Compound & Symmetry & System & Theory & Remark & Result & expt. \\
\hline
BaRh$_2$AsP(100) surface & No. 107 & 5.9 Å thick & GGA-PBEsol & - & surface energy 1.2 J/m² & - \\
Si$_3$C$_2$Ge(100) surface & No. 119 & 9.8 Å thick & revPBE+D3(BJ) & - & work function 4.3 eV & - \\
NiO(110) surface & No. 225 & 7.2 Å thick & optB86b-vdW & doubtful: it includes the strain energy of another functional's geometry & surface energy 1.1 J/m² & - \\
In$_3$GaSe$_3$S & No. 156 & - & PBE+D3(BJ) & - & lattice constant a 3.916 Å; lattice constant c 16.40 Å & - \\
Zr$_6$AlSn & No. 200 & neutral vacant Sn site, 32 atoms per supercell & GGA-PBEsol & - & density of states within about 0.4 eV of the Fermi level 1.200 states/eV per atom & - \\
AuIn$_4$ & No. 12 & - & AM05 & doubtful: it includes the strain energy of another functional's geometry & formation energy 0.0 eV per atom & - \\
rocksalt BaS & - & neutral Li in an interstitial position, 32 atoms per supercell & revPBE & doubtful & net spin moment of the cell 0.247 μB; largest spin moment on one atom 0.002 μB & - \\
Na$_6$Cl$_5$Br & No. 10 & - & GGA-PBE & - & lattice constant a 5.751 Å; lattice constant b 5.748 Å; lattice constant c 9.078 Å & - \\
LaFeO3 & Pm-3m & - & DFT-LDA & - & density of states within about 0.4 eV of the Fermi level 0.496 states/eV per atom; spin polarisation near the Fermi level -64.15 %; shear modulus (Hill average) 99.17 GPa; Young's modulus (Hill average) 258.5 GPa; elastic constant C11 356.9 GPa; elastic constant C12 150.2 GPa & LaFeO3 (Pnma): Young's modulus 213 GPa (ceramic) \\
NaLuO$_2$(001) surface & No. 141 & 5.0 Å thick & PW91 & doubtful: it includes the strain energy of another functional's geometry & surface energy 0.8 J/m² & - \\
HfTiN$_2$ & No. 123 & neutral vacant Hf site, 32 atoms per supercell & r²SCAN & - & density of states within about 0.4 eV of the Fermi level 0.363 states/eV per atom & - \\
MgHgGeSe$_4$ & No. 5 & - & HSE06+D3(BJ) & doubtful: it includes the strain energy of another functional's geometry & energy of mixing from Hg2GeSe4 and Mg2GeSe4 in the I-4 structure -1.154 meV/atom & - \\